DFT results

Task: estimate the PBEsol result for W8Cr (space group I4/mmm).
Answer: density of states N(E) averaged over approximately EF ± 0.4 eV 0.565 states/eV per atom

Task: estimate the HSE06 result for the (11-20) surface of AcGaF6 (space group R-3m) (7.1 Å film).
Answer: surface energy γ 0.3 J/m²

Task: estimate the r²SCAN result for Tl substituting for Hg in HgZnSn2Sb4 (space group I-4) (12.5% Tl).
Answer: a-axis lattice constant 6.445 angstrom, c lattice constant 12.88 angstrom, average distance from the impurity site to the 4 nearest atoms 2.896 angstrom and relative change in volume per atom 0.694 %

Q: What does r²SCAN give for yttrium replacing lanthanum (12-fold site) in tetragonal BiCu2La5 (space group I4/mcm) (1 in 20) (remark: doubtful: the cells may differ in a second way, such as a distortion that only some of them made, so their differences needn't come from the stated change)?
A: The substitutional energy is -0.1 eV.

Q: What does HISS give for the (11-20) face of trigonal BrCuINa (space group P3m1) (8.7 Å film)?
A: The conduction band minimum below the vacuum level is 2.2 eV.

Task: estimate the HSE06 result for fluorine replacing oxygen (site 3 of 3) in triclinic CuTiO3 (copper titanate) (space group P-1) (1 in 18).
Answer: computed ε(lowest unoccupied) − ε(highest occupied) 0.262 eV, M_tot per cell 1 μ_B and largest on-site spin moment 0.743 μ_B

Q: What does HSEsol give for O substituting for N (site 2 of 3) in Zr3Nb2MoN6 (space group P-6m2) (16.7% O)?
A: The density of states N(E) averaged over approximately EF ± 0.4 eV is 0.263 states/eV per atom.

Q: What does HSE06 give for the (100) surface of BeCu2Br4 (space group I-42m) (11.2 Å film)?
A: The computed bandgap energy is 3.9 eV.

Q: What does HISS give for a neutral Ru vacancy (site 2 of 2) in Ru2Ni3CuAl6 (space group P4mm) (48-atom cell)?
A: The density of states N(E) averaged over approximately EF ± 0.4 eV is 0.225 states/eV per atom.

Q: What does HSE06 give for a neutral molybdenum vacancy defect (site 1 of 2) in rhombohedral La3MoO6 (space group R-3) (40-atom cell) (remark: not the ground state)?
A: The average outward displacement of the defect's nearest neighbors is 0.270 angstrom and the largest displacement magnitude among host-lattice atoms is 0.679 angstrom.

Task: estimate the r²SCAN result for Ca4Cu3Al (space group Pmm2).
Answer: a-axis lattice constant 4.233 angstrom, lattice constant b 4.343 angstrom and c lattice constant 10.82 angstrom

Task: estimate the r²SCAN result for titanium replacing hafnium in orthorhombic CuHfPd2 (space group Pmmn) (1 in 8).
Answer: a-axis lattice constant 4.555 angstrom, lattice constant b 5.545 angstrom, c lattice constant 4.802 angstrom, average distance from the impurity site to the 12 nearest atoms 2.749 angstrom and relative change in volume per atom -0.916 %

Task: estimate the HISS result for orthorhombic Cu2Lu2PbSe6Sr (space group Amm2).
Answer: mh* (harmonic average over directions) 1.115 mₑ and ΔH_mix relative to LuCuPbSe3 (Cmcm) and LuCuSrSe3 (Cmcm) -0.069 meV per atom

Task: estimate the PBEsol result for DyTi2Ga4 (space group I4/mmm).
Answer: E_f -0.6 eV per atom

Q: What does BEEF-vdW give for the (010) surface of CaPtAl (space group Pbcm) (11.3 Å film) (remark: doubtful)?
A: The density of states N(E) averaged over approximately EF ± 0.2 eV is 0.468 states/eV per atom.

Task: estimate the r²SCAN result for trigonal Ba8OS7 (space group P-3m1).
Answer: E_f -2.4 eV per atom

Task: estimate the MS-B86bl result for the (100) face of tetragonal AsScSr (space group P4/nmm) (19.1 Å film).
Answer: E_vac − EF 3.1 eV

Q: What does r²SCAN give for hexagonal Cu3GaMg2 (space group P63/mmc)?
A: The density of states N(E) averaged over approximately EF ± 0.4 eV is 0.260 states/eV per atom.

Q: What does HSE06 give for Y2AlGaO6 (space group P21/c)?
A: The ΔH_mix relative to YGaO3 (Pnma) and YAlO3 (Pnma) is 3.801 meV per atom.

Q: What does PBEsol give for nickel replacing cobalt (next to 10 Co and 2 Nb) in monoclinic Co5Nb (space group C2/c) (1 in 30)?
A: The density of states N(E) averaged over approximately EF ± 0.4 eV is 1.239 states/eV per atom, the near-EF spin polarization is -34.15 %, the M_tot per cell is 29.88 μ_B and the largest on-site spin moment is 1.159 μ_B.

Q: What does OFR2 give for iridium replacing platinum (site 2 of 4) in trigonal CaPt8Y3 (space group P3m1) (1 in 24)?
A: The density of states N(E) averaged over approximately EF ± 0.4 eV is 0.634 states/eV per atom.

Task: estimate the r²SCAN result for a neutral lanthanum vacancy defect in tetragonal AsLaORh (space group P4/nmm) (32-atom cell).
Answer: average outward displacement of the defect's nearest neighbors 0.246 angstrom and largest displacement magnitude among host-lattice atoms 0.248 angstrom

Task: estimate the r²SCAN result for a neutral nitrogen vacancy defect in monoclinic InNZr4 (space group P2/m) (24-atom cell).
Answer: average outward displacement of the defect's nearest neighbors 0.038 angstrom and largest displacement magnitude among host-lattice atoms 0.073 angstrom

Q: What does r²SCAN give for Fe2Zr3Si4 (space group C2/m)?
A: The minimum interatomic distance is 2.230 angstrom.